Calculated properties

Within HSE06//r2SCAN+rVV10, a single Mo adatom on bare InP(110) (remark: the same calculation in r2SCAN+rVV10 missed its lab check on barriers; the adatom is metastable, as it's lower once it enters or rearranges the surface; it may sink or react before it hops; it lies within the top layers, so is no ordinary adatom; functionals disagree on its spin) is found to have a hopping diffusion barrier in the easiest direction of 0.382 eV and a hopping diffusion barrier in the second easiest direction of 1.054 eV.
Within rev-vdW-DF2, SiH3SiH2SiH2 surface species on a TaSi2(10-12) slab with silicon termination (remark: some starts fell apart, so it may be short-lived) is found to have a net Bader charge on the adsorbate of -0.65 e, a work function change on adsorption (one adsorbate per 1.53 nm²) of -0.28 eV and a highest harmonic wavenumber of the adsorbate of 2121 cm-1.
A Ni_Ga center in gallium nitride (charge -1, spin 1, about C1 symmetry, nucleus: Ga with 4 N at 1.90 to 1.96 Å, 3.15 Å from the atom with the most spin) was studied in HSE06, where its quadrupole coupling eQVzz/h of ⁶⁹Ga equals -12.2 MHz, its field-gradient asymmetry η equals 0.22, its net spin on the atom (in its Voronoi cell) equals 0.004 electrons, its net s spin on the atom (in its PAW sphere) equals 0.001 electrons, its net p spin on the atom (in its PAW sphere) equals 0.002 electrons and its net d spin on the atom (in its PAW sphere) equals 0.001 electrons.
Within harmonic transition-state theory on rev-vdW-DF2, TiHCl(ads) → TiH(ads) + Cl(ads) on TiN(100) with mixed N/Ti termination (remark: this method missed its lab check on barriers) is found to have a log10 of the forward rate constant in s⁻¹ (200 °C) of -4.0, a log10 of the forward rate constant in s⁻¹ (300 °C) of -1.1, a log10 of the forward rate constant in s⁻¹ (400 °C) of 1.0 and a log10 of the backward rate constant in s⁻¹ (300 °C, per site at unit coverages) of 11.9.